At the DFT-PBEsol level, Ba2TiNbO6 [P4/mmm, #123] shows a DOS within ~0.2 eV of E_F of 0.205 states/eV per atom, a Voigt–Reuss–Hill shear modulus of 110.5 GPa, an E_Hill of 275.3 GPa, a C11 of 340.1 GPa, a C12 of 102.8 GPa and a C13 of 101.7 GPa.
At the DFT-PBE level, MnN [P63mc] shows a DOS within ~0.2 eV of E_F of 0.787 states/eV per atom, a mean magnitude of the group velocity on the Fermi surface of 2.829 10⁵ m/s, a spin polarization around the Fermi energy of -31.11 % and a maximum site-projected spin moment of 1.481 μB. Experiment gives MnN (θ, tetragonally distorted rocksalt, I4/mmm) an ordered moment of 3.3 μB (for Mn, 298 K, neutron powder diffraction).
According to DFT-r2SCAN, a 2D sheet of NbWTe4 has a DOS within ~0.2 eV of E_F of 0.571 states/eV per atom.
According to DFT-PBEsol, CoCu [Pmmn, #59] (in the PtCu lattice) has a DOS within ~0.2 eV of E_F of 1.037 states/eV per atom, a spin polarization around the Fermi energy of -67.70 %, a maximum site-projected spin moment of 1.750 μB, a polarization-averaged intraband plasma energy of 5.902 eV and a product of resistivity and electron mean free path, averaged over directions of 8.018 10⁻¹⁶ Ω m².
At the revPBE level, MnCoSe [F-43m, #216] (in the MnCoTe lattice) shows a DOS within ~0.2 eV of E_F of 0.731 states/eV per atom, a mean magnitude of the group velocity on the Fermi surface of 2.363 10⁵ m/s, a spin polarization around the Fermi energy of 96.09 % and a maximum site-projected spin moment of 3.506 μB.
According to DFT-r2SCAN, InAlSb2 [Cm, #8] (in the InGaSb2 lattice) has a DOS within ~0.2 eV of E_F of 0.409 states/eV per atom.
According to WC, NbMoN2 [P-3m1, #164] has a DOS within ~0.2 eV of E_F of 0.388 states/eV per atom.
At the DFT (LDA) level, La2CoO4 [I4/mmm, #139] shows a DOS within ~0.2 eV of E_F of 0.394 states/eV per atom, a spin polarization around the Fermi energy of -70.56 % and a maximum site-projected spin moment of 1.326 μB. In the lab, La2CoO4 (phase not stated) shows an ordered moment of 2.9 μB (single crystal, for Co, same in both magnetic phases, not corrected for zero-point reduction, neutron diffraction).